{"compound": "InKTe₂", "space_group": "I4̄2d", "method": "hybrid DFT (HSE06)", "computed least direct gap [eV]": 1.86, "computed band gap with spin-orbit coupling [eV]": 1.72}
{"compound": "RuGa2", "space_group": "Fddd", "method": "hybrid DFT (HSE06)", "computed least direct gap [eV]": 1.50}
{"compound": "rock-salt MnTe", "space_group": "Fm-3m", "method": "hybrid DFT (HSE06)", "computed least direct gap [eV]": 1.86, "measured": "MnTe (NiAs type, P63/mmc): smallest direct gap 1.3 eV (approximate)"}
{"compound": "lanthanum orthoferrite (LaFeO₃)", "method": "hybrid DFT (HSE06)", "computed least direct gap [eV]": 3.66, "computed band gap with spin-orbit coupling [eV]": 3.65}
{"compound": "Cu2MgSnSe4", "space_group": "I-4", "method": "DFT (r2SCAN)", "computed least direct gap [eV]": 0.27}
{"compound": "MnBiCa₂O₆", "space_group": "P2₁/c", "method": "hybrid DFT (HSE06)", "computed least direct gap [eV]": 0.98, "computed band gap with spin-orbit coupling [eV]": 0.96}
{"compound": "Cd3BeTe4", "space_group": "I-42m", "method": "r2SCAN0", "computed least direct gap [eV]": 2.96, "computed band gap with spin-orbit coupling [eV]": 2.66, "density [g/cm³]": 5.71, "energy above competing phases [meV/atom]": 23}
{"compound": "pyrochlore terbium pyrogermanate", "method": "hybrid DFT (HSE06)", "remark": "4f levels left out", "computed least direct gap [eV]": 5.19, "computed band gap with spin-orbit coupling [eV]": 5.05}
{"compound": "AlCuTeS", "space_group": "Cc", "method": "hybrid DFT (HSE06)", "computed least direct gap [eV]": 2.51, "computed band gap with spin-orbit coupling [eV]": 2.45, "density [g/cm³]": 4.56, "energy above competing phases [meV/atom]": 43}
{"compound": "BrF₅ (bromine pentafluoride)", "space_group": "Cmc2₁", "method": "HSE06+D3", "computed least direct gap [eV]": 5.87, "computed band gap with spin-orbit coupling [eV]": 5.76, "density [g/cm³]": 3.02, "energy above competing phases [meV/atom]": -126, "measured": "density 3.09 g/cm³ (212 K)"}
{"compound": "Al₃Ru", "space_group": "P4₂/mnm", "method": "hybrid DFT (HSE06)", "computed least direct gap [eV]": 1.23}
{"compound": "double perovskite UZnSr₂O₆", "method": "hybrid DFT (HSE06)", "computed least direct gap [eV]": 3.66}